Crystal, Method, Remark, Thermochemical threshold at 0 K [eV]
gas-phase dissociative ionization e⁻ + AlHEt2 → AlHEt⁺ + C2H5 + 2 e⁻, B2GP-PLYP-D3(BJ)//ωB97X-D3(BJ), not checked against measurements, 9.64